With DFT (r2SCAN), we obtain for Ti4IrGa (C2/m, #12) a L* (CIELAB colour) of 81, a CIELAB a* (+ red, − green) of -2, a b* of 7 and a CIELAB chroma C* of 7. With r²SCAN+rVV10, we obtain for CsN2F (C2/m) an average partial charge on cesium by Bader partitioning of 0.90 e, an average partial charge on nitrogen by Bader partitioning of -0.01 e and an average partial charge on fluorine by Bader partitioning of -0.89 e. With r²SCAN+rVV10, we obtain for C16H12N2O8Zn (Fdd2, #43) an average QTAIM atomic volume of N of 10.7 Å3, an average QTAIM atomic volume of H of 5.8 Å3, an average QTAIM atomic volume of Zn of 10.8 Å3, an average QTAIM atomic volume of C of 8.2 Å3 and an average QTAIM atomic volume of O of 16.9 Å3. Calculations on La3Zn2Si3 (Cmcm, #63) with DFT (r2SCAN) yield a mean ε2 over 800–2500 nm (interband only, no Drude term) of 27. With DFT (r2SCAN), we obtain for Mo3MnB3 (Cmcm) a bulk modulus B0 of 284 GPa. With hybrid DFT (HSE06), we obtain for CaAu2(SO4)4 (C2/m, #12) a computed E_gap of 3.62 eV. With DFT (r2SCAN), we obtain for LaYSc6 (P-6m2, #187) (remark: metallic, and in good metals electrons carry most of the heat) a ratio of bulk modulus to shear modulus of 1.69, a P-wave velocity VP of 4.73 km/s, a transverse acoustic velocity of 2.72 km/s, an average sound speed v_avg of 3.02 km/s, a TD of 298 K and a minimum lattice thermal conductivity κ_min of 0.62 W/(m K). With DFT (r2SCAN), we obtain for RbNaBiF6 (P-31c, #163) a zz component of the F electric-field-gradient tensor in its principal axis system of 11.2 ×10²¹ V/m² and a F-site field-gradient asymmetry parameter of 0.06.